Ba₂BiTaO₆ (barium bismuth tantalum oxide) (space group Pmm2, No. 25)
functional: SCAN
remark: doubtful: it includes the strain energy of another functional's geometry
E_form: -2.66 eV/atom

Ti4Cr2CN (space group P-3m1)
functional: optB88-vdW
remark: doubtful: it includes the strain energy of another functional's geometry
E_form: -0.64 eV/atom

ordered Ge₀.₇Si₀.₃ (space group R3m, No. 160)
functional: PET-OMat-S (machine-learned potential)
E_form: 0.02 eV/atom

CdZn₂O₃ (cadmium zinc oxide) (space group I-4m2, No. 119)
functional: DFT-PBEsol
remark: doubtful: it includes the strain energy of another functional's geometry
E_form: -1.28 eV/atom

AuSb₄ (gold antimonide) (space group Ccce, No. 68)
functional: LAK
remark: doubtful: it includes the strain energy of another functional's geometry
E_form: 0.24 eV/atom

HfSnSi₂O₈ (space group C2, No. 5)
functional: SevenNet-0 (machine-learned potential)
E_form: -2.60 eV/atom

W₄SSe₆Te (space group Cm, No. 8)
functional: optB88-vdW
remark: doubtful: it includes the strain energy of another functional's geometry
E_form: -0.51 eV/atom

chalcopyrite silver gallium telluride
functional: DFT-PBE
E_form: -0.29 eV/atom
expt.: formation enthalpy = -119.6 kJ/mol (298 K, EMF)

AuBiCl₄ (gold bismuth chloride) (space group Cmmm, No. 65)
functional: PBE+D3(BJ)
E_form: -0.67 eV/atom

Al₅Ga₃N₃As₅ (space group Cm, No. 8)
functional: DFT-PBEsol
E_form: -0.37 eV/atom

GaAgSeTe (space group P-6m2, No. 187)
functional: DFT (LDA)
remark: doubtful: it includes the strain energy of another functional's geometry
E_form: 0.01 eV/atom

RbTlF₄ (rubidium thallium fluoride) (space group P4/mbm, No. 127)
functional: DFT (LDA)
E_form: -2.28 eV/atom

SrCoNO2 (space group P4/mmm)
functional: DFT-PBEsol
E_form: -1.12 eV/atom

Y₂CdS₄ thiospinel
functional: optB88-vdW
E_form: -1.95 eV/atom

Pd2MnPt3Ni2 (space group Cmmm)
functional: DFT (LDA)
remark: doubtful: it includes the strain energy of another functional's geometry
E_form: -0.06 eV/atom

BFO (BiFeO₃) (space group R3c, No. 161)
functional: DFT-PBEsol
remark: not the ground state
E_form: -1.26 eV/atom